Task: estimate the HSE06 result for a hafnium atom occupying a lanthanum lattice site complexed with a lanthanum-site vacancy (HfLa–VLa) in A-lanthanum oxide (charge +1, spin 1/2, about C1 symmetry, nucleus: La with 7 O at 2.27 to 2.82 Å, 2.63 Å from the atom with the most spin) (remark: a lower, rearranged state exists; the isotropic part lacks core polarization).
Answer: smallest-magnitude principal value of the ¹³⁹La hyperfine tensor -8.98 MHz, intermediate-magnitude principal value of the HFC tensor A(¹³⁹La) -11.0 MHz and largest-magnitude principal value of the HFC tensor A(¹³⁹La) -11.9 MHz